Simulation summary

a-InGaZnO₄ (cooling rate 270 K/ps), Ga atom (with a share of the trapped electrons; neighbours O at 1.86, 1.95 and 1.98 Å; nearest metal Ga at 2.45 Å; 1.48 Å from the defect) at an O vacancy (charge 0; the missing O was bonded to 1 In and 2 Ga; nearest metals Ga at 1.4 Å, Ga at 1.5 Å, In at 2.3 Å, In at 3.3 Å and In at 3.7 Å) by LAK ΔSCF on r2SCAN geometries (remark: not checked against measurements; a learned potential made the glass; includes a lasting rearrangement of the glass) => Ga 2p XPS binding energy shift vs. the mean over Ga atoms in the defect-free film 0.07 eV